First-principles data

formula  symmetry  functional  result
monoclinic Bi3AsTe3  #11  HSE06 with spin-orbit coupling  HSE06 band gap including spin–orbit coupling 0.00 eV; signed inversion gap at the HSE06 level (positive if normal, negative if inverted) 0.35 eV
Cu2CdSnTe3Se  Cm  HSE06 with spin-orbit coupling  HSE06 band gap including spin–orbit coupling 0.48 eV